Calculated properties

Fd-3m Si(100) on P63mc ZnO(10-10), fit 4 by r2SCAN+rVV10 => W_sep 1.81 J/m2, shortest nearest-neighbor distance across the interface 1.72 Å, interface dipole (ID) 0.629 eV
Fm-3m Au(111) on R3c LiTaO3(11-20) by r2SCAN+rVV10 => shortest nearest-neighbor distance across the interface 2.29 Å, interface dipole (ID) 0.471 eV
Fm-3m K2Se(111) on C2/m Y2Si2O7(010) by r2SCAN+rVV10 with HSE06 band edges => barrier height for holes going from K₂Se to Y₂Si₂O₇ 2.03 eV, barrier height for electrons going from Y₂Si₂O₇ to K₂Se -1.63 eV
GeTe(100) [Fm-3m] deposited on IrP₃(100) [Im-3] by r2SCAN+rVV10 => W_sep 1.25 J/m2, shortest nearest-neighbor distance across the interface 2.41 Å, interface dipole (ID) -1.02 eV
Ga₂AsP(110) contacted by TiSi by r²SCAN => interfacial energy σ 1.30 J/m2
a-Al₀.₉Mg₀.₁O₁.₄₅/GaN insulator-semiconductor interface by dielectric-dependent PBE0 (remark: a learned potential made the glass) => calculated insulator bandgap Eg 7.08 eV
Y₅Si₃(10-10) [P6₃/mcm]/LaCuOSe(100) [P4/nmm] stack by r2SCAN+rVV10 with HSE06 band edges (remark: this method failed a lab check: a barrier's change between two metals on one substrate) => electron Schottky barrier 0.940 eV, hole Schottky barrier 1.68 eV
P42/mnm Ti2N(210) on I41/amd TaBO4(100) by r2SCAN+rVV10 with HSE06 band edges (remark: this method failed a lab check: a barrier's change between two metals on one substrate) => electron Schottky barrier 0.743 eV, hole Schottky barrier 4.55 eV
VTc(110) [Pm-3m] deposited on Cu(110) [Fm-3m], fit 3 by r2SCAN+rVV10 => W_sep 4.02 J/m2, shortest nearest-neighbor distance across the interface 2.46 Å, ΔΦ (VTc relative to Cu) 0.160 eV
ZrTe₅(010) [Cmcm] deposited on CrB(111) [Cmcm] by r2SCAN+rVV10 => W_sep 0.803 J/m2, shortest nearest-neighbor distance across the interface 2.33 Å, ΔΦ (ZrTe₅ relative to CrB) -0.427 eV
bilayer AuI by r2SCAN+rVV10 (remark: this method failed a lab check: normal stiffness) => out-of-plane interlayer stiffness 37.7 GPa/nm
Im-3m Ta(110) on Ia-3 Sc2O3(110), fit 2 by r2SCAN+rVV10 with HSE06 band edges (remark: this method failed a lab check: a barrier's change between two metals on one substrate) => electron Schottky barrier 1.25 eV, hole Schottky barrier 4.43 eV
P-3m1 BaMg2As2(10-11) on Cmce Ba2PdF6(111), fit 2 by r2SCAN+rVV10 with HSE06 band edges => barrier height for holes going from BaMg₂As₂ to Ba₂PdF₆ 2.51 eV, barrier height for electrons going from Ba₂PdF₆ to BaMg₂As₂ 0.0608 eV
Pm-3m PrCd(100) on P-3m1 SrMg2As2(10-11), fit 3 by r2SCAN+rVV10 with HSE06 band edges (remark: this method failed a lab check: a barrier's change between two metals on one substrate; 4f levels left out) => electron Schottky barrier 0.140 eV, hole Schottky barrier 1.72 eV
Ca6In2O [Fm-3m] by r²SCAN (remark: the crystal is unstable) => energy released on reaction with solid magnesium 0.28 eV per Mg atom
P6222 NbGe2(0001) on R-3m Ba3P2O8(0001) by r2SCAN+rVV10 (remark: this method failed a lab check: work of separation) => W_sep 0.529 J/m2
junction between Al₀.₀₆₂₅Ga₀.₉₃₇₅As₀.₉₃₇₅Sb₀.₀₆₂₅ and Al₀.₆₂₅In₀.₃₇₅As on a (001) AlAs₀.₆₂₅Sb₀.₃₇₅ substrate by HSE06 + spin-orbit coupling => barrier height for electrons going from Al0.0625Ga0.9375As0.9375Sb0.0625 to Al0.625In0.375As 0.409 eV, barrier height for holes going from Al0.0625Ga0.9375As0.9375Sb0.0625 to Al0.625In0.375As 0.492 eV, calculated Eg(Al₀.₀₆₂₅Ga₀.₉₃₇₅As₀.₉₃₇₅Sb₀.₀₆₂₅) 0.771 eV, calculated Eg(In₀.₃₇₅Al₀.₆₂₅As) 1.67 eV
R-3m RbLuS2(10-14) on P63/mmc BaAgP(0001), fit 2 by r2SCAN+rVV10 => W_sep 0.571 J/m2, shortest nearest-neighbor distance across the interface 3.22 Å, interface dipole (ID) 0.500 eV
PrHg(110) [Pm-3m] deposited on TaN(100) [Fm-3m], fit 2 by r2SCAN+rVV10 => W_sep 2.00 J/m2, shortest nearest-neighbor distance across the interface 2.52 Å, ΔΦ (PrHg relative to TaN) 0.278 eV
F-43m BP(110) on Ia-3 Dy2O3(110) by r2SCAN+rVV10 => W_sep 0.997 J/m2, shortest nearest-neighbor distance across the interface 1.46 Å, interface dipole (ID) 2.36 eV
GaSb(110) [F-43m] deposited on SiGe(110) [F-43m] by r2SCAN+rVV10 => W_sep 1.47 J/m2, shortest nearest-neighbor distance across the interface 2.37 Å, interface dipole (ID) -0.501 eV
junction between Ge and GaP₀.₁₂₅As₀.₈₇₅ on a (110) AlAs substrate by HSE06 + spin-orbit coupling => barrier height for holes going from Ge to GaP0.125As0.875 0.614 eV, calculated Eg(Ge) 0.670 eV, calculated Eg(GaAs₀.₈₇₅P₀.₁₂₅) 1.34 eV
Pm-3n Nb3Sn(111) on Fm-3m HfO2(111) by r2SCAN+rVV10 (remark: this method failed a lab check: work of separation) => W_sep 1.93 J/m2
Ni₂In₃(01-11) [P-3m1] deposited on AlTaO₄(010) [Pbcn] by r2SCAN+rVV10 => shortest nearest-neighbor distance across the interface 2.29 Å, interface dipole (ID) 0.406 eV